Computed values

amorphous InGaZnO₄ generated with a cooling rate of 3 K/ps, O atom (bonded to 3 In and 1 Ga at 2.02 to 2.29 Å), defect-free, quenched sample 8; r2SCAN meta-GGA (remark: such values missed their lab check; a learned potential made the glass); ¹⁷O C_Q 3.19 MHz; η (EFG) 0.40